Computed values

| crystal | system | method | remark | NQCC C_Q for ¹⁷O [MHz] |
|---|---|---|---|---|
| non-crystalline In-Zn oxide of metal composition In:Zn = 5:1 | O atom (bonded to 4 In at 2.14 to 2.27 Å), quenched, defect-free, sample ID 6 | HSE06 on r2SCAN geometries | such values missed their lab check; a learned potential made the glass | 0.86 |